formula & symmetry & system & method & remark & result \\
\hline
Cd2ZnS3 & P3m1 & - & HSE06 & - & calculated minimum direct band gap 2.330 eV \\
Li5HF4 & R-3m & - & DD-RSH-CAM & doubtful: the k-mesh, or the interpolation on it, may be too coarse & calculated minimum direct band gap 9.853 eV \\
CsKGe2H6 & Pm & - & r2SCAN & - & calculated minimum direct band gap 2.893 eV \\
NbVO5 & Cc & +3% uniaxial strain along [010] & LAK & - & calculated minimum direct band gap 2.606 eV \\
Ag2Cu2AlInGa2Se4Te4 & C2 & (100) in-plane biaxial strain of +1% & rMS-RPBEl & - & calculated minimum direct band gap 0.390 eV \\
PbCdSeTe & P2/m & - & HSE06 & - & calculated minimum direct band gap 0.520 eV \\
Sr2ScAuO6 & Fm-3m & - & TASK & - & calculated minimum direct band gap 2.032 eV \\
C5FeS5 & C2/c & P = 4 GPa & rev-vdW-DF2 & - & calculated minimum direct band gap 1.593 eV \\
Ga3AlN3P & Pm & - & HSE06 & - & calculated minimum direct band gap 0.832 eV \\
GaBP2 & P-4m2 & - & M05-2X & - & calculated minimum direct band gap 3.665 eV \\
C10H14O4Pt & P-1 & P = 4 GPa & r2SCAN+D3(BJ) & - & calculated minimum direct band gap 2.504 eV \\
MgAt2 & I-42d & - & HISS & - & calculated minimum direct band gap 3.829 eV; orientationally averaged effective hole mass (harmonic average) 0.772 m_0; polycrystalline shear modulus in the Voigt-Reuss-Hill approximation 3.23 GPa; Hill Young's modulus EH 7.93 GPa; second-order elastic constant C11 8.03 GPa; second-order elastic constant C12 0.81 GPa \\